First-principles data

At the WC level, AuAgCu2In (space group R3m) shows a density of states within about 0.2 eV of the Fermi energy of 0.325 states/eV per atom.

According to r2SCAN, TiNiCu2 (space group P21/m) (+1% biaxial strain in the (001) plane) has a density of states within about 0.2 eV of the Fermi energy of 0.595 states/eV per atom, an energy relative to the unstrained structure of 2.101 meV atom⁻¹ and an avg. in-plane stress (+ = tension) of 2.707 GPa.